First-principles data

B2GP-PLYP-D3(BJ)//ωB97X-D3(BJ) predicts that ion-pair production in the gas phase (e + CuClBr → CuBr⁺ + Cl⁻ + e) (remark: not checked against measurements) has a thermochemical reaction threshold ΔE(0 K) of 7.83 eV.

r2SCAN-D4//ωB97X-D3(BJ) gives the gas-phase dissociative ionization e⁻ + Si2F6 → SiF3⁺ + SiF3 + 2 e⁻ (parent molecule: hexafluorodisilane) (remark: not checked against measurements) a thermochemical reaction threshold ΔE(0 K) of 12.64 eV.

B2GP-PLYP-D3(BJ)//ωB97X-D3(BJ) gives Cl-atom loss on electron ionization of gaseous CHFCl₂ (products: CHFCl⁺ + Cl + 2 e⁻) (remark: this method's mean absolute error is over its lab check's limit) a thermochemical reaction threshold ΔE(0 K) of 11.72 eV.

B2GP-PLYP-D3(BJ)//ωB97X-D3(BJ) gives the gas-phase dissociative electron attachment e⁻ + NbMe3 → NbMe2 + CH3⁻ (remark: not checked against measurements) a thermochemical reaction threshold ΔE(0 K) of 2.81 eV.